Simulation summary

formula; symmetry; system; theory; calculated bandgap [eV]
GeSi5; P3m1; +2% biaxial strain in the (0001) plane; HSE06@PBE; 0.9